DFT results

Task: estimate the r²SCAN result for U2PN2 (No. 164).
Answer: permittivity at 633 nm (ε1) 15 and permittivity at 633 nm (ε2) 6.1

Task: estimate the r²SCAN result for Zr2RhAu (No. 38).
Answer: permittivity at 633 nm (ε1) -0.15 and permittivity at 633 nm (ε2) 19

Q: What does r²SCAN+rVV10 give for SbTe3 (P4/mmm)?
A: The permittivity at 633 nm (ε1) is -33 and the permittivity at 633 nm (ε2) is 5.4.

Q: What does r²SCAN give for Mg2Cu3P (P63/mmc)?
A: The permittivity at 633 nm (ε1) is 5.4 and the permittivity at 633 nm (ε2) is 20.

Task: estimate the r²SCAN+rVV10 result for La6Sb2AsSe3 (C2/m).
Answer: permittivity at 633 nm (ε1) 7.5 and permittivity at 633 nm (ε2) 4.0

Q: What does r²SCAN give for Sr2ZnGa2 (No. 12)?
A: The permittivity at 633 nm (ε1) is -1.1 and the permittivity at 633 nm (ε2) is 16.

Task: estimate the r²SCAN result for LaPd2Zn10 (No. 69).
Answer: permittivity at 633 nm (ε1) -11 and permittivity at 633 nm (ε2) 15

Task: estimate the r²SCAN result for La3IrGa3Ge2 (No. 189).
Answer: permittivity at 633 nm (ε1) 11 and permittivity at 633 nm (ε2) 23

Task: estimate the r²SCAN result for Sr2AuGa3Al4 (No. 115).
Answer: permittivity at 633 nm (ε1) 8.1 and permittivity at 633 nm (ε2) 26

Q: What does r²SCAN give for LaIn5Al (No. 123)?
A: The permittivity at 633 nm (ε1) is -15 and the permittivity at 633 nm (ε2) is 17.

Q: What does r²SCAN give for NbV2W2 (R-3m)?
A: The permittivity at 633 nm (ε1) is -2.2 and the permittivity at 633 nm (ε2) is 27.

Q: What does r²SCAN give for Ni2CuZn (No. 8)?
A: The permittivity at 633 nm (ε1) is -6.8 and the permittivity at 633 nm (ε2) is 18.